DFT results

Q: What does r2SCAN give for a freestanding sheet of Pb₂SSe (under an in-plane biaxial strain of +0.8%) (remark: doubtful)?
A: The hole conductivity effective mass (directional harmonic mean) is 0.249 m₀.

Task: estimate the r2SCAN result for CuCd₂ScTe₄ (space group I-42m).
Answer: hole conductivity effective mass (directional harmonic mean) 2.182 m₀, Voigt–Reuss–Hill shear modulus 12.37 GPa, aggregate Young's modulus Y (VRH) 33.95 GPa, C11 55.75 GPa and C12 38.32 GPa

Q: What does PBEsol give for Ag₃YGa₂Se₆ (space group I-4)?
A: The hole conductivity effective mass (directional harmonic mean) is 1.398 m₀.

Q: What does GLLB-SC give for Rb₂InGaAs₂O (space group Cm) (pressurized to 4 GPa) (remark: doubtful)?
A: The hole conductivity effective mass (directional harmonic mean) is 0.472 m₀.